r2SCAN+rVV10 run on monoclinic copper sulphate (P21/m) finished: minimum S–O interatomic distance = 1.45 Å, minimum Cu–O interatomic distance = 1.98 Å